First-principles data

RPBE predicts that silicon at the Σ13 (31-40)[0001] symmetric tilt boundary of hexagonal close-packed Ru (1 solute atom per 0.83 nm²) (remark: the same calculation in r2SCAN missed its lab check) has a min E<sub>seg</sub> vs. substitutional solute in bulk Ru (E<sub>seg</sub> < 0: segregation favored) of -1.36 eV.